DFT results

TaNbN₂ (#164)
functional: SevenNet-l3i5 (machine-learned potential)
bulk modulus: 322 GPa